Simulation summary

boron monophosphide [No. 216], 1/6[11-2](111) slip, twinning GSFE path, glide set, starting from a crystal with an intrinsic stacking fault on the adjacent plane by PBEsol on r2SCAN geometries (remark: not checked against measurements) -> unstable stacking fault energy (relaxed only along the normal, relative to the perfect crystal) 2786 mJ/m², fault energy after the whole slip (relaxed only along the normal, relative to the perfect crystal) 6.2 mJ/m²
amorphous HfO2 with 6.7 OH/nm², reaction C6H15OSi* + H* → C6H16OSi at a full inhibitor layer of butyl(dimethylamino)dimethylsilane (bound by SiMe2(nBu)(NMe2) + H* → SiC6H15* + C2H7N; 2.5 per nm²), lateral cell area: 1.19 nm² by r2SCAN+rVV10 (remark: this method missed its lab check on layers' densities and losses; crowded by its periodic images; one patch of a glass that a learned potential made) -> activation barrier 0.45 eV
amorphous SiO2 with 4.1 OH/nm², reaction [C2F3O2]* + Ru(tmm)(CO)3 → [C2F3O2]Ru(tmm)(CO)2* + CO (Ru(tmm)(CO)3 = tricarbonyl(trimethylenemethane)ruthenium) at a full inhibitor layer of CF3COOH (bound by CF3COOH + OH* → C2O2F3* + H2O; 3.4 per nm²), less one molecule per cell,, lateral cell area: 1.45 nm² by r2SCAN+rVV10 (remark: an unconfirmed saddle; one patch of a glass that a learned potential made; the slab has a lower form) -> reacting Ru-O distance at the transition state 2.78 Å, reacting Ru-C distance at the transition state 3.16 Å
SiO2-capped Si0.75Ge0.25(110) pseudomorphically strained to silicon, model's only O atom bonded to one H and one Si in the amorphous SiO2 in a stack by PBEsol on HSE06 geometries (remark: atoms' shifts narrowly missed their lab check; one small model of the interface) -> initial-state O 1s binding-energy shift (relative to the mean line inside the amorphous SiO2) -0.26 eV
hexagonal gallium mononitride, F-P pair (F_i–P_N), charge 0, spin 1/2, about Cs symmetry, nucleus: Ga with 4 N at 1.96 to 2.01 Å and 1 F at 2.08 Å, 3.75 Å from the atom with the most spin, mean of 2 alike by DD-PBE0 on HSE06 geometries (remark: this charge is never the stable one) -> quadrupole coupling eQVzz/h of ⁶⁹Ga -5.26 MHz, net spin on the atom (in its Voronoi cell) -0.001 electrons
ZnO(10-10) (wurtzite, P6_3mc, clean surface), etch step *Zn + *OH + HCl(g) → *Zn-Cl + H2O(g) (HCl turning OH into H2O; once the site has reacted with 1 HCl), periodic slab with a lateral area of 1.34 nm² by HSE06-D3(BJ)//r2SCAN+rVV10 (remark: not checked against measurements) -> reaction energy (from the separated reactants to the separated products) -0.42 eV
otherwise H-covered 4H-SiC(000-1), reaction CH3Cl(g) → CH3* + Cl* (dissociative adsorption) at two neighbouring top atoms (bare C and bare C), 0.98 nm² cell by r2SCAN+rVV10 -> C-C distance at the transition state (a bond that the reaction forms) 3.26 Å, Cl-C distance at the transition state (a bond that the reaction forms) 1.84 Å, C-Cl distance at the transition state (a bond that the reaction breaks) 2.17 Å, lower bound on the transition state's imaginary frequency 634 cm-1
InGaZnO4 [P2/m], Co on Ga's site, with its cations ordered, net spin 4 μB at charge 0 and 3 μB at charge -1 by DFT (r2SCAN) (remark: such values missed their lab check) -> emission width at 0 K (hole capture at charge -1) 0.43 eV